First-principles data

O vacancy with added NH near the a-HfO2/a-In2O3 interface, 5.4 Å into the amorphous HfO2 from interface 1
functional: HISS
remark: one site in one model; a metastable level in HSE06; the passivant doesn't stay bonded at the defect; the defect moves or rebonds away from this site; a nearby site is lower; a lower state of another sort isn't counted; includes a wider rearrangement of the stack; the same calculation in HSE06 missed its lab check
(+2/+1) charge transition level above the VBM of amorphous In2O3: 2.44 eV